First-principles data

MgZnSe2 (P-4m2), P on Zn's site, an ordered alloy by DFT-HSE06 → full width at half maximum of the emission band at 300 K for hole capture at charge 0 0.53 eV
MgZnO2 (Pmc2_1, orthorhombic), cerium substituting for zinc, alloy with ordered site occupancies by DD-RSH-CAM (remark: not checked against measurements) → full width at half maximum of the emission band at 300 K for hole capture at charge +1 0.78 eV